Calculated properties

Task: estimate the r²SCAN with HSE06 band edges result for Ti<sub>3</sub>Au on a β-Ga<sub>2</sub>O<sub>3</sub> (001) substrate (remark: this method failed its lab check).
Answer: electron barrier -0.20 eV and hole barrier 4.39 eV

Task: estimate the r²SCAN+rVV10 with HSE06 band edges result for Im-3m Na(110) on P63/mmc MoS2(0001) (remark: this method failed a lab check: a barrier's change between two metals on one substrate).
Answer: electron barrier 0.43 eV and hole barrier 1.02 eV

Task: estimate the r²SCAN with HSE06 band edges result for VRh on a ZnO (10-10) substrate (remark: this method failed its lab check).
Answer: electron barrier -0.07 eV and hole barrier 2.57 eV

Q: What does r²SCAN with HSE06 band edges give for CoSi<sub>2</sub> on a Si (111) substrate, with segregated Ba (remark: this method failed its lab check)?
A: The electron barrier is 0.64 eV and the hole barrier is 0.48 eV.

Q: What does r²SCAN with HSE06 band edges give for SrSi on α-Ga2O3(0001) (remark: this method failed its lab check)?
A: The electron barrier is 0.03 eV and the hole barrier is 4.60 eV.

Q: What does r²SCAN with HSE06 band edges give for TiNi<sub>2</sub>Ga on an InAlP<sub>2</sub> (001) substrate (remark: this method failed its lab check)?
A: The electron barrier is 0.81 eV and the hole barrier is 1.42 eV.

Task: estimate the r²SCAN+rVV10 with HSE06 band edges result for Hf(0001) on LaScO3(100) (orthorhombic perovskite structure).
Answer: electron barrier 1.31 eV

Q: What does r²SCAN+rVV10 with HSE06 band edges give for CaO (001) covered by Al<sub>3</sub>Sc (111)?
A: The electron barrier is 1.84 eV.

Q: What does r²SCAN+rVV10 with HSE06 band edges give for a NbS<sub>2</sub> contact to monolayer PdSe<sub>2</sub> (remark: this method failed a lab check: a barrier's change between two contacts, against spectra)?
A: The electron barrier is 1.783 eV and the hole barrier is 0.462 eV.

Task: estimate the r²SCAN+rVV10 with HSE06 band edges result for LiCl (110) covered by CuPd (110).
Answer: electron barrier 4.10 eV

Task: estimate the r²SCAN with hybrid band edges result for amorphous B2Si2O7 on monolayer MoS2 (remark: a learned potential made the glass; this method failed its lab check).
Answer: electron barrier 3.358 eV and hole barrier 4.98 eV

Q: What does r²SCAN+rVV10 with HSE06 band edges give for tetragonal AuI (001) covered by body-centered tetragonal In (110) (remark: this method failed a lab check: a barrier's change between two metals on one substrate)?
A: The electron barrier is 1.02 eV and the hole barrier is 1.08 eV.

Task: estimate the r²SCAN with HSE06 band edges result for RhSn on a Si (100) substrate (remark: this method failed its lab check).
Answer: electron barrier 0.64 eV and hole barrier 0.48 eV

Task: estimate the r²SCAN+rVV10 with HSE06 band edges result for rhombohedral Ga<sub>3</sub>PO<sub>7</sub> (11-20) covered by cubic ZrN (100) (remark: this method failed a lab check: a barrier's change between two metals on one substrate).
Answer: electron barrier 0.76 eV and hole barrier 4.71 eV

Q: What does r²SCAN with HSE06 band edges give for Rh<sub>2</sub>Si on a BeTe (110) substrate (remark: this method failed a lab check: a barrier's change between two contacts on one III–V crystal; this method failed a lab check: a barrier's change between two nitrides or other such compounds on Si or Ge)?
A: The electron barrier is 1.92 eV and the hole barrier is 0.49 eV.

Q: What does r²SCAN+rVV10 with HSE06 band edges give for a Cu (111) contact to monolayer PdSe<sub>2</sub> (remark: the sheet didn't stay whole; this method failed a lab check: a barrier's change between two contacts, against spectra)?
A: The electron barrier is 0.907 eV and the hole barrier is 1.338 eV.

Q: What does r²SCAN with HSE06 band edges give for IrGa on a CdTe (110) substrate (remark: this method failed its lab check)?
A: The electron barrier is 0.21 eV and the hole barrier is 1.04 eV.

Task: estimate the r²SCAN+rVV10 with HSE06 band edges result for Zr-terminated SrZrO<sub>3</sub> (010) covered by Pt<sub>3</sub>Sn (111).
Answer: electron barrier 2.66 eV

Q: What does r²SCAN+rVV10 with HSE06 band edges give for YF<sub>3</sub> (001) covered by TiAl (101)?
A: The electron barrier is 3.34 eV.

Task: estimate the r²SCAN+rVV10 with HSE06 band edges result for Al3Sc(111) on LiYF4(112) (scheelite structure).
Answer: electron barrier 3.36 eV

Task: estimate the r²SCAN+rVV10 with HSE06 band edges result for benitoite-type BaTiSi<sub>3</sub>O<sub>9</sub> (0001) covered by cubic HfN (100) (remark: this method failed a lab check: a barrier's change between two metals on one substrate).
Answer: electron barrier 1.31 eV and hole barrier 3.76 eV

Q: What does r²SCAN with HSE06 band edges give for RhSi on a Si (100) substrate, with segregated Cl (remark: this method failed its lab check)?
A: The electron barrier is 0.63 eV and the hole barrier is 0.48 eV.

Task: estimate the r²SCAN+rVV10 with HSE06 band edges result for a Ni (100) contact to monolayer GaS (remark: this method failed a lab check: a barrier's change between two contacts, against spectra).
Answer: electron barrier 0.857 eV and hole barrier 2.417 eV

Q: What does r²SCAN+rVV10 with HSE06 band edges give for orthorhombic BaPdS<sub>2</sub> (010) covered by tetragonal ZrH<sub>2</sub> (101) (remark: this method failed a lab check: a barrier's change between two metals on one substrate)?
A: The electron barrier is 0.11 eV and the hole barrier is 1.09 eV.